DFT results

α-quartz germanium dioxide, N atom occupying an O lattice site (N_O), net spin moment: 1 μB for charge +2, 2 μB for charge +1, metastable defect configuration for charge +1
functional: DD-r2SCAN
remark: it has rearranged away from the named sites; the same atoms are lower as another defect
mass-weighted lattice relaxation ΔQ between the +2 and +1 charge states: 8.53 amu^½ Å
largest single-atom relaxation between charge states +2 and +1: 0.47 Å

unbroken Si–Si bond near the interface of SiO₂ with relaxed Si₀.₂₅Ge₀.₇₅(001), 0.7 Å into the Si0.25Ge0.75 from interface 2, total charge 0, reaction: Si-Si + H2O → Si-OH + H-Si
functional: r2SCAN + harmonic transition-state theory
remark: one path at one site in one model; the bonds that change differ from those named; the reactants have a lower arrangement; only H's modes are counted; no tunnelling; not checked against measurements
k_f,H/k_f,D at 125 °C: 5.0
k_f,H/k_f,D at 400 °C: 2.7

hafnium oxide (Pca2₁), Ta–Si defect pair (Ta_Hf–Si_Hf), C1 geometry, q = -1
functional: PBEsol at r2SCAN's lattice
interatomic distance d_Si–O from the defect Si, averaged over 2 adjacent O atoms: 1.794 Å

dinickel silicide (Pnma), Ca diffusion via vacancies, at a Ni lattice site with a paired Ni vacancy, cell axes ordered b < a < c
functional: DFT (r2SCAN)
net Bader charge of the Ca atom in the transition state: 1.20 e
Ca magnetic moment at the saddle point: 0 μB
transition-state relaxation volume: 17.1 Å³
closest Ca-Si contact in the saddle-point configuration: 2.59 Å
closest Ca-Ni contact in the saddle-point configuration: 2.62 Å